A15 Nb₃Ge(100) surface / r2SCAN+rVV10 / vacuum work function 3.83 eV
Ga₆Ti₄Li₄Na(001) surface (space group P4/mmm) / r2SCAN+rVV10 / vacuum work function 2.62 eV
Ga₂Pt₃GeSi₃(121) surface (space group Pcca) / DFT (r2SCAN) / vacuum work function 4.56 eV
Pt5Zn3 (space group Cmmm), (111) surface / DFT (r2SCAN) / vacuum work function 4.93 eV